Calculated properties

compound & symmetry & theory & volume [Å³/atom] \\
\hline
Ba₃Au₄In₂ & C2/m & PET-MAD-S 1.6 (machine-learned potential) & 29 \\